First-principles data

a-SiO₂ with an OH site density of 4.1 sites/nm², (cyclopentadienyl)tris(dimethylamido)hafnium adsorbed on a full inhibitor layer of bis(dimethylamino)dimethylsilane (bound by SiMe2(NMe2)2 + H* → SiC4H12N* + C2H7N; 2.1 per nm²), less one molecule per cell,, supercell area of 1.45 nm² / ωB97M-V//r2SCAN+rVV10 (remark: not checked against measurements; one patch of a glass that a learned potential made; the reference layer relaxed to a lower form; the slab has a lower form) / molecular adsorption energy (negative if bound) -0.98 eV
bare (0001) face of ruthenium, trihydrido(trimethylamine)aluminium adsorbed, supercell area of 1.01 nm² / optB88-vdW//r2SCAN+rVV10 (remark: not checked against measurements) / molecular adsorption energy (negative if bound) -3.89 eV